Simulation summary

PBEsol gives Mg2ScTa (space group #25) an a-axis lattice constant of 2.901 Å, a cell length b of 5.275 Å and a c of 5.258 Å. PBEsol predicts that In2Al3As5 (space group #160) has an a-axis lattice constant of 4.129 Å and a c of 50.66 Å. PBE gives indium replacing lead (InPb) in PbSi3Ge4 (space group #38) (1 of 4 replaced) an a-axis lattice constant of 4.036 Å, a cell length b of 8.243 Å, a c of 11.68 Å, a mean distance between the dopant and its 4 nearest neighbours of 2.587 Å and a per-atom volume change ΔV/V0 of -0.718 %. PBE gives AuGa2 (space group #225) an a-axis lattice constant of 6.209 Å, a crystallographic density Dx of 9.336 g/cc, a nearest-neighbor distance averaged over all atoms of 2.688 Å and an average bond length from Ga to its 4 closest atoms of 2.688 Å. Experiment gives it a = 6.075 Å (fluorite type). PBEsol predicts that KBe2BO3F2 (space group #155) has an a-axis lattice constant of 4.428 Å and a c of 18.87 Å. In the lab, KBe2BO3F2 (R32) shows a = 4.427, c = 18.744 Å. PBEsol predicts that Ga substituting for Ge in GeSi7 (space group R3) (1 in 4) has an a-axis lattice constant of 9.428 Å, a c of 5.727 Å, a mean distance between the dopant and its 4 nearest neighbours of 2.442 Å and a per-atom volume change ΔV/V0 of 0.000 %. PBE+D3(BJ) gives NbWS2Te2 (space group #156) an a-axis lattice constant of 3.392 Å and a c of 12.88 Å. PBEsol predicts that cadmium replacing copper (CdCu) (site 1 of 3) in AgCu8N3 (space group #65) (1 of 16 replaced) has an a-axis lattice constant of 5.326 Å, a cell length b of 15.99 Å, a c of 3.990 Å, a mean distance between the dopant and its 2 nearest neighbours of 2.666 Å and a per-atom volume change ΔV/V0 of 1.090 %. PBE gives S substituting for P in zinc-blende AlP (space group F-43m) (1 in 16) an a-axis lattice constant of 5.495 Å, a mean distance between the dopant and its 4 nearest neighbours of 2.459 Å and a per-atom volume change ΔV/V0 of -0.550 %. PBEsol predicts that CsYCdN2 (space group #115) has an a-axis lattice constant of 4.175 Å, a c of 6.874 Å, a crystallographic density Dx of 5.021 g/cc, a nearest-neighbor distance averaged over all atoms of 2.491 Å and an average bond length from Cs to its 6 closest atoms of 3.290 Å. r2SCAN gives sulfur replacing phosphorus (SP) (next to 1 Al and 3 Ga) in Ga2AlP3 (space group #44) (6.67% S doping) an a-axis lattice constant of 3.863 Å, a cell length b of 11.60 Å, a c of 5.432 Å, a mean distance between the dopant and its 4 nearest neighbours of 2.446 Å and a per-atom volume change ΔV/V0 of -0.211 %. PBE gives silicon replacing gallium (SiGa) in Cu2InGaO4 (space group #164) (1 of 4 replaced) an a-axis lattice constant of 3.180 Å, a c of 11.70 Å, a mean distance between the dopant and its 6 nearest neighbours of 1.885 Å and a per-atom volume change ΔV/V0 of -0.375 %.